Calculated properties

CaMgTi4O8 [Amm2] by PBEsol+DMFT → calculated band gap 0.0 eV
HfSi$_{2}$, (0001)-oriented slab, ~11 Å thick by PBEsol → calculated band gap 0.0 eV
Ca2LaGa6 [P6/mmm], (10-10) surface, 12.7 Å film by HSEsol → calculated band gap 0.0 eV
Mg$_{3}$Y$_{3}$Cu$_{2}$Ga [P$\bar{6}$2m], (10$\bar{1}$0)-oriented surface, film thickness 6.4 Å by HISS → calculated band gap 0.0 eV
ordered Mg$_{0.8}$Zn$_{0.2}$Se [I$\bar{4}$m2] by HSE06 → calculated band gap 3.3 eV
LaCoNiAs$_{2}$, (100)-oriented slab, approximately 8 Å thick, with Nd on the outermost La sites by PBEsol+DMFT (remark: 4f levels left out) → calculated band gap 0.0 eV
Nb$_{2}$Te [P4/nmm], 2D form, 1L nanosheet by rVV10 → calculated band gap 0.0 eV
TiCoPtGa [I-4m2], (100) surface, 9.6 Å film by HSE06 → calculated band gap 0.0 eV
ordered Ta$_{0.2}$Nb$_{0.8}$Mo [P4/mmm], (110)-oriented surface, film thickness 4.5 Å by HSE06 → calculated band gap 0.0 eV
LaAuSn [F$\bar{4}$3m], (110)-oriented surface, film thickness 4.9 Å by HSE06 → calculated band gap 0.6 eV
BaLa$_{4}$ [I4/mmm] by PBEsol → calculated band gap 0.0 eV
Au$_{6}$Ag$_{5}$Ge [C2/m] by HSE12s → calculated band gap 0.0 eV
NiCu$_{3}$ [I4/mmm], (100)-oriented surface, film thickness 8.9 Å by HSE06 → calculated band gap 0.0 eV; vs observed: bulk Cu0.75Ni0.25 (alloy, Fm-3m): band gap 0 eV (metallic, no gap)
ZnCdGe$_{2}$N$_{4}$ [Pc] by vdW-DF-C09 → calculated band gap 1.6 eV
RhNi$_{5}$Cu$_{6}$ [P2/m] by HSE06 → calculated band gap 0.0 eV
Cd$_{3}$Zn$_{2}$Se$_{2}$Te$_{3}$ [Imm2], (100)-oriented surface, film thickness 4.3 Å by HSE12s → calculated band gap 2.5 eV
Pt$_{3}$GeBi$_{5}$ [P31m], (10$\bar{1}$0)-oriented surface, film thickness 11.4 Å by PBEsol → calculated band gap 0.0 eV
LaY$_{4}$Al$_{2}$ [R$\bar{3}$m], (10$\bar{1}$1)-oriented surface, film thickness 13.5 Å by PBEsol → calculated band gap 0.0 eV
Li$_{2}$CuAgO$_{4}$ [Pmm2] by HSE06 → calculated band gap 0.0 eV
NbIr, (101)-oriented slab, ~9 Å thick by PBEsol+DMFT → calculated band gap 0.0 eV
TiRhAs [F$\bar{4}$3m], (110)-oriented surface, film thickness 4.1 Å by HSE06 → calculated band gap 1.0 eV
ordered MgS$_{0.5}$Te$_{0.5}$ [P3m1] by HSE06 → calculated band gap 2.4 eV
UPAs [P4/nmm], (100)-oriented surface, film thickness 3.8 Å by HSE06 (remark: doubtful: a missing or small moment may come from starting with too little spin, or none) → calculated band gap 1.2 eV
LaIrZn [Imma] by HSE06 → calculated band gap 0.0 eV